bismuth oxyfluoride in Pnma; r2SCAN+rVV10; rms displacement at 298 K (Bi, a) 0.082 Å; rms displacement at 298 K (Bi, b) 0.085 Å; rms displacement at 298 K (Bi, c) 0.082 Å; rms displacement at 298 K (O, a) 0.090 Å; rms displacement at 298 K (O, b) 0.085 Å; rms displacement at 298 K (O, c) 0.099 Å